Simulation summary

r2SCAN predicts that Fe3IrAl4 (Pmmm) (remark: metallic, and in good metals electrons carry most of the heat) has a B/G of 1.81, a speed of longitudinal sound waves of 5.59 km/s, a S-wave velocity VS of 3.15 km/s, a vm of 3.50 km/s, a θ_Debye of 446 K and a minimum lattice thermal conductivity of 1.2 W/mK.
r2SCAN predicts that tetragonal Ta₆MoFe (I4/mmm) has an orbital-resolved DOS at EF for Ta 5d (eV⁻¹ per Ta atom) of 0.58, an orbital-resolved DOS at EF for Mo 4d (eV⁻¹ per Mo atom) of 0.46 and an orbital-resolved DOS at EF for Fe 3d (eV⁻¹ per Fe atom) of 0.60.
r2SCAN gives LaYMg2Au4 (R-3m) a NN Mg–Au separation of 2.83 Å, a NN Y–Au separation of 2.93 Å and a NN La–Au separation of 3.18 Å.
r²SCAN+U predicts that monoclinic Bi₂CuRhO₆ (P2₁/c) has a magnetic moment on the copper atom of 0.61 μB and a magnetic moment on the rhodium atom of -0.30 μB.
r2SCAN gives NaTl-type NaIn an imaginary part of the interband dielectric function at 0.5 eV of 28, an imaginary part of the interband dielectric function at 0.75 eV of 26, an imaginary part of the interband dielectric function at 1 eV of 27, an imaginary part of the interband dielectric function at 1.25 eV of 25, an imaginary part of the interband dielectric function at 1.5 eV of 28 and an imaginary part of the interband dielectric function at 2 eV of 61.
r2SCAN predicts that Ac2Sc2Ge2C (I4/mmm) has a cell volume per atom of 24.6 Å^3/atom.
HSE06 gives tetragonal Mn₂CrF₆ (P4₂/mnm) a calculated band-gap energy of 3.24 eV.
r2SCAN gives cubic Y₁₂Cu₆In (Im3̄) (remark: metallic, and in good metals electrons carry most of the heat) a B/G of 1.91, a speed of longitudinal sound waves of 4.31 km/s, a S-wave velocity VS of 2.39 km/s, a vm of 2.66 km/s, a θ_Debye of 270 K and a minimum lattice thermal conductivity of 0.58 W/mK.
r²SCAN+U predicts that triclinic NiFe₂V₃(PO₄)₆ (P1) has a magnetization M of 0.08 μ_B/atom.
HSE06 gives monoclinic K₃Sm₂AcSe₆ (C2/m) (remark: 4f levels left out) a calculated min. direct gap of 3.21 eV, a calculated fundamental gap including spin–orbit effects of 2.71 eV and a calculated SOC-corrected minimum direct gap of 3.15 eV.
r2SCAN predicts that tetragonal NiPt₄Cu (P4/mmm) has a G of 87.9 GPa, a Young's modulus (Y) of 235 GPa, a ν of 0.34, a density of 17.9 g/cm^3, a bulk modulus (K) of 240 GPa and a universal anisotropy factor AU of 0.48.
r²SCAN+rVV10 gives Cs2LiTlBr5 (Cmc21) an orbital-resolved DOS at EF for Tl 6s (eV⁻¹ per Tl atom) of 0.29, an orbital-resolved DOS at EF for Tl 6p (eV⁻¹ per Tl atom) of 0.040 and an orbital-resolved DOS at EF for Br 4p (eV⁻¹ per Br atom) of 0.089.